First-principles data

## Zr2Ti3VN8 in Cm
HSE results
calculated band gap: 0.00 eV

## TiTa2W2Mo4 in C2/m, (100) surface, 6.4 Å film
HSE results
calculated band gap: 0.00 eV

## ScTaAu8 in P4/m
BEEF-vdW results
calculated band gap: 0.00 eV

## AgAlMg₃PdY₃ in P-6, No. 174
r²SCAN results
calculated band gap: 0.00 eV

## Cu₂Ge₂Ni₃ in R-3m, No. 166, (10-11) face, film thickness 10.1 Å
HSE12s results
calculated band gap: 0.00 eV

## Ag₂CuSnTe₄ in I-42m, No. 121, (100) face, film thickness 9.2 Å
GGA-PBEsol results
calculated band gap: 0.00 eV

## CoFe₄Mn in P3m1, No. 156, (11-20) face, film thickness 4.9 Å
GGA-PBEsol results
remark: doubtful
calculated band gap: 0.00 eV

## Cd₂CuGaSTe₃ in Cm, No. 8
HSE results
calculated band gap: 1.36 eV

## thallium gallium diselenide in I4/mcm, No. 140
GLLB-SC results
calculated band gap: 1.42 eV
experimental value: TlGaSe2 (C2/c): band gap = 1.93 eV (indirect)

## Ag2SnSe3 in Imm2, (010) surface, 18.9 Å film
HSE results
remark: doubtful
calculated band gap: 0.32 eV
experimental value: bulk Ag2SnSe3 (phase not stated): band gap = 0.81 eV (293 K, photoelectric measurements)

## Ti6N2O in P-31m, (10-10) surface, 8.9 Å film
HISS results
calculated band gap: 0.00 eV

## Cd₅S₄Te in I-4m2, No. 119, (100) face, film thickness 4.2 Å
HSE12 results
calculated band gap: 2.62 eV
experimental value: CdS0.8Te0.2 (alloy, wurtzite, P63mc): optical gap = 2.0 eV (film, direct allowed transition, optical transmission)

## AgF₅Fr in C2/m, No. 12, (100) face, film thickness 8.9 Å
GGA-PBEsol results
calculated band gap: 0.00 eV

## lanthanum indate in P6₃/mmc, No. 194, (11-20) face, film thickness 7.6 Å
HSE results
calculated band gap: 3.62 eV

## Al₃As₂Ga₂N₃ in C2, No. 5
GGA-PBEsol results
calculated band gap: 1.08 eV

## D03 Fe₃Ge, (110) face, film thickness 8.0 Å
r2SCAN+rVV10 results
calculated band gap: 0.00 eV

## SeTeW in Pmmn, No. 59
HISS results
calculated band gap: 1.36 eV

## cadmium selenide in P4₂/mnm, No. 136
B1WC results
calculated band gap: 1.67 eV
experimental value: CdSe (hexagonal, P63mc): band gap = 1.75 eV (293 K)

## full-Heusler MgPd₂Sb, (110) face, film thickness 11.4 Å
MGGAC results
calculated band gap: 0.00 eV

## Bi₂Ir₂STe in P2₁, No. 4
HSE results
calculated band gap: 0.74 eV

## MnRh2Ga in Fm-3m, (110) surface, 4.2 Å film
HSE results
calculated band gap: 0.00 eV

## trigonal lithium hexafluorozirconate, (10-10) face, film thickness 12.9 Å
HISS results
calculated band gap: 10.23 eV

## BaCuIr in C2/m, No. 12, (100) face, film thickness 21.2 Å
r²SCAN results
calculated band gap: 0.00 eV

## InSb₃Se₆ in P2₁/m, No. 11
DFT-LDA results
calculated band gap: 0.29 eV